DFT results

formula	space group	case	experimental value	method	remark	CBM effective mass [m_0]
SiGeC2	P3m1	-	-	r2SCAN	-	0.38
Ba1 O9 Zr4	Pmmn	-	-	PBEsol	doubtful	2.60
open-framework Si (Si24)	-	+1.6% uniaxial strain along [001], other dimensions held	unstrained Si (phase not stated): electron mass 0.19 m_e (light electrons (smaller of two masses))	PBEsol	doubtful: the result may have an error that comes from the set-up or the analysis	0.28
Ba1 K1 P1	F-43m	+2.4% biaxial strain in the (110) plane, other dimensions held	-	rSCAN	-	0.26
4H-SiC	-	+1.5% shear strain between [1-100] and [11-20]	unstrained SiC (4H, P63mc): electron mass 0.36 m_e (conductivity)	MS2	-	0.36
Ga1 H1 Si1 Sr1	P3m1	-	-	MS2	-	0.28
Ag2 F14 Hf2 Zn1	C2/m	at 2.5 GPa	-	r2SCAN	-	1.67
Fr2 H4 Ni1	I4/mmm	at 4.5 GPa	-	HSE06	-	0.44